Simulation summary

[r²SCAN] trigonal HfRuRh2In2 [P3m1]: net moment = 0.00 μB per atom
[r²SCAN] rhombohedral Th3GeO4 [R-3m]: net moment = 0.00 μB per atom
[r²SCAN] cubic Sc6In2B [Fm-3m]: net moment = 0.00 μB per atom
[r²SCAN] hexagonal lutetium scandate [P63cm]: net moment = 0.00 μB per atom
[r²SCAN+rVV10] PaSb [Pm-3m]: net moment = 0.94 μB per atom
[r²SCAN] MgNb4N3 [R-3m]: net moment = 0.00 μB per atom
[r²SCAN] LaMg2Si2 [P4/mmm]: net moment = 0.00 μB per atom
[r²SCAN] CdIn5Sn2O12 [R3]: net moment = 0.00 μB per atom
[r²SCAN] orthorhombic titanium monosilicide [Cmcm]: net moment = 0.00 μB per atom
[r²SCAN+rVV10] tetragonal LaSc26Bi13 [P4mm] (remark: the magnetic order is undecided): net moment = 0.11 μB per atom
[r²SCAN+rVV10] Nb3N2 [P6322]: net moment = 0.00 μB per atom
[r²SCAN] rhombohedral TaW2B6 [R-3m]: net moment = 0.00 μB per atom